Computed values

Crystal & Case & Theory & Remark & Result \\
\hline
amorphous Al2O3 film on amorphous Si3N4 & model's 3 O atoms bonded to two Si in the amorphous Al2O3 in a stack & PBEsol on HSE06 geometries & atoms' shifts narrowly missed their lab check; one small model of the interface & mean initial-state O 1s core-level shift (CLS), referenced to the average BE inside the a-Al2O3 0.30 eV; minimum initial-state O 1s core-level shift relative to the mean line inside the amorphous Al2O3 0.13 eV; maximum initial-state O 1s core-level shift relative to the mean line inside the amorphous Al2O3 0.58 eV \\
low-density amorphous InGaZnO4 (5.24 g/cm³) & 10 non-hydroxyl O atoms (those within 4 Å of the defect) at interstitial H (charge +1; as a hydroxyl; nearest metals Ga at 2.4 Å, Ga at 2.5 Å, Ga at 2.5 Å, Ga at 2.6 Å and Zn at 2.8 Å) & DFT (r2SCAN) & not checked against measurements; a learned potential made the glass; without the cell's charged background, about 0.2 eV higher per unit of positive charge & average initial-state O 1s core-level binding energy shift relative to the same atoms in the defect-free structure 0.20 eV \\
In-Zn-O in the amorphous phase (In:Zn at. ratio 2:1) & 13 non-hydroxyl O atoms (those within 4 Å of the defect) at interstitial H (charge +1; as a hydroxyl; nearest metals Zn at 2.7 Å, In at 2.7 Å, In at 2.9 Å, Zn at 3.0 Å and In at 3.2 Å) & DFT (r2SCAN) & not checked against measurements; a learned potential made the glass; without the cell's charged background, about 0.2 eV higher per unit of positive charge & average initial-state O 1s core-level binding energy shift relative to the same atoms in the defect-free structure -0.06 eV \\
amorphous HfO2 on amorphous InGaZnO4 & model's 45 O atoms bonded to three Hf in the amorphous HfO2 in a stack & PBEsol on HSE06 geometries & atoms' shifts narrowly missed their lab check; one small model of the interface; the band offset between the layers probably has the wrong sign & mean initial-state O 1s core-level shift (CLS), referenced to the average BE inside the a-InGaZnO4 -0.78 eV; minimum initial-state O 1s core-level shift relative to the mean line inside the amorphous InGaZnO4 -1.34 eV; maximum initial-state O 1s core-level shift relative to the mean line inside the amorphous InGaZnO4 -0.25 eV \\
a-In–Ga–Zn–O with cation ratio In:Ga:Zn = 10:1:1 & 105 O atoms, defect-free, quenched sample 1 & DFT (r2SCAN) & not checked against measurements; a learned potential made the glass & initial-state O 1s core-electron binding energy (CEBE) relative to the mean of all O atoms, averaged across the 9 with bonds to 2 In and 1 Ga 0.01 eV; mean initial-state ΔEB(O 1s) of the 4 atoms bonded to 2 In, 1 Ga and 1 Zn (vs. mean of all O) 0.08 eV; initial-state O 1s core-electron binding energy (CEBE) relative to the mean of all O atoms, averaged across the 4 with bonds to 2 In and 1 Zn -0.22 eV; average initial-state O 1s binding energy shift of the 24 atoms coordinated by 3 In, relative to the average over all O atoms -0.21 eV; initial-state O 1s core-electron binding energy (CEBE) relative to the mean of all O atoms, averaged across the 10 with bonds to 3 In and 1 Ga 0.35 eV; initial-state O 1s core-electron binding energy (CEBE) relative to the mean of all O atoms, averaged across the 16 with bonds to 3 In and 1 Zn 0.05 eV \\
a-In–Ga–Zn–O with cation ratio In:Ga:Zn = 5:1:6 & 12 O atoms (those within 4 Å of the defect) at an O vacancy (charge 0; the missing O was bonded to 1 In, 1 Ga and 2 Zn; nearest metals Ga at 1.5 Å, In at 2.0 Å, Zn at 2.1 Å, Zn at 2.8 Å and Zn at 2.9 Å) & DFT (r2SCAN) & not checked against measurements; a learned potential made the glass & average initial-state O 1s core-level binding energy shift relative to the same atoms in the defect-free structure -0.11 eV \\
Si2N2O-on-silicon system with (001) substrate orientation & model's 25 O atoms bonded to two Si in the amorphous Si2N2O in a stack & PBEsol on HSE06 geometries & atoms' shifts narrowly missed their lab check; one small model of the interface & mean initial-state O 1s core-level shift (CLS), referenced to the average BE inside the a-Si2N2O 0.27 eV; minimum initial-state O 1s core-level shift relative to the mean line inside the amorphous Si2N2O -0.25 eV; maximum initial-state O 1s core-level shift relative to the mean line inside the amorphous Si2N2O 0.68 eV \\
Ga2O3 in the amorphous phase & 108 O atoms, defect-free, quenched sample 3 & DFT (r2SCAN) & not checked against measurements; a learned potential made the glass & average initial-state O 1s binding energy shift of the 96 atoms coordinated by 3 Ga, relative to the average over all O atoms -0.01 eV; average initial-state O 1s binding energy shift of the 11 atoms coordinated by 4 Ga, relative to the average over all O atoms 0.16 eV \\
a-In–Ga–Zn–O with cation ratio In:Ga:Zn = 4:2:3 & 12 O atoms (those within 4 Å of the defect) at an O vacancy (charge +2; the missing O was bonded to 1 In, 2 Ga and 1 Zn; nearest metals In at 2.2 Å, Ga at 2.2 Å, Ga at 2.4 Å, Zn at 3.1 Å and Ga at 3.2 Å) & DFT (r2SCAN) & not checked against measurements; a learned potential made the glass; the structure isn't a minimum in HSE06; without the cell's charged background, about 0.2 eV higher per unit of positive charge & average initial-state O 1s core-level binding energy shift relative to the same atoms in the defect-free structure 0.10 eV \\
a-In–Ga–Zn–O with cation ratio In:Ga:Zn = 1:1:2 & 12 O atoms (those within 4 Å of the defect) at an O vacancy (charge 0; the missing O was bonded to 1 Ga and 3 Zn; nearest metals Ga at 1.4 Å, Zn at 1.7 Å, Zn at 2.0 Å, Zn at 2.2 Å and In at 2.9 Å) & DFT (r2SCAN) & not checked against measurements; a learned potential made the glass & average initial-state O 1s core-level binding energy shift relative to the same atoms in the defect-free structure 0.03 eV \\
a-In–Ga–Zn–O with cation ratio In:Ga:Zn = 1:3:2 & 10 non-hydroxyl O atoms (those within 4 Å of the defect) at interstitial H (charge -1; as a hydroxyl; nearest metals Ga at 2.3 Å, Zn at 2.6 Å, Ga at 2.7 Å, Zn at 2.9 Å and Zn at 3.3 Å) & DFT (r2SCAN) & not checked against measurements; a learned potential made the glass; metals trap two of the electrons, and in HSE06 such forms are almost never as stable as charge +1; without the cell's charged background, about 0.2 eV higher per unit of positive charge & average initial-state O 1s core-level binding energy shift relative to the same atoms in the defect-free structure 0.05 eV \\
a-In–Ga–Zn–O with cation ratio In:Ga:Zn = 2:1:1 & 11 O atoms (those within 4 Å of the defect) at an O vacancy (charge +2; the missing O was bonded to 1 In, 1 Ga and 1 Zn; nearest metals Ga at 2.1 Å, Zn at 2.1 Å, In at 2.3 Å, In at 3.7 Å and In at 3.8 Å) & DFT (r2SCAN) & not checked against measurements; a learned potential made the glass; without the cell's charged background, about 0.2 eV higher per unit of positive charge & average initial-state O 1s core-level binding energy shift relative to the same atoms in the defect-free structure 0.47 eV \\
amorphous In-Ga-Zn oxide (In:Ga:Zn = 4:1:1) & 11 O atoms (those within 4 Å of the defect) at interstitial H (charge -1; as H on metal; nearest metals Zn at 1.7 Å, Ga at 1.7 Å, Zn at 2.3 Å, Zn at 2.7 Å and Ga at 3.1 Å) & DFT (r2SCAN) & not checked against measurements; a learned potential made the glass; usually not the lowest form at this charge; without the cell's charged background, about 0.2 eV higher per unit of positive charge & average initial-state O 1s core-level binding energy shift relative to the same atoms in the defect-free structure -0.09 eV \\
a-In–Ga–Zn–O with cation ratio In:Ga:Zn = 1:1:4 & 10 O atoms (those within 4 Å of the defect) at interstitial H (charge -1; as H on metal; nearest metals Ga at 1.6 Å, In at 2.2 Å, Zn at 2.5 Å, In at 3.4 Å and Ga at 3.5 Å) & DFT (r2SCAN) & not checked against measurements; a learned potential made the glass; usually not the lowest form at this charge; includes a lasting rearrangement of the glass; without the cell's charged background, about 0.2 eV higher per unit of positive charge & average initial-state O 1s core-level binding energy shift relative to the same atoms in the defect-free structure -0.03 eV \\
HfO2/SiO2 on Si(110) & model's 24 O atoms bonded to two Si in the amorphous SiO2 on the channel's lower face in a stack & PBEsol on HSE06 geometries & atoms' shifts narrowly missed their lab check; one small model of the interface; includes this model's interface dipole & mean initial-state O 1s chemical shift referenced to the average binding energy in the interior of the amorphous SiO2 on the upper channel surface -0.20 eV; lowest initial-state O 1s binding energy relative to its average within the amorphous SiO2 film on the top face of the channel -0.63 eV; maximum initial-state (IS) O 1s core-level binding-energy shift, with zero at the mean line inside the a-SiO2 film on the top surface of the channel 0.22 eV \\
MIM structure with a monoclinic HfO2(001) dielectric and TiN(111) electrodes & model's 5 O atoms bonded to two Hf and one Ti in the monoclinic HfO2(001) in a stack & PBEsol on r²SCAN geometries & atoms' shifts narrowly missed their lab check; one small model of the interface; the shift's zero is unsure by a few tenths of an eV & mean O 1s binding energy shift in the initial-state approximation with respect to the average line position in monoclinic HfO2(001) at 3 to 5.5 Å from the metal -0.29 eV; lowest initial-state O 1s XPS chemical shift, referenced to the average peak position in monoclinic HfO2(001) between 3 and 5.5 Å from the metal -0.49 eV; upper end of the range of initial-state oxygen 1s XPS shifts from the mean peak position in monoclinic HfO2(001) at a distance of 3 to 5.5 Å from the metal -0.15 eV \\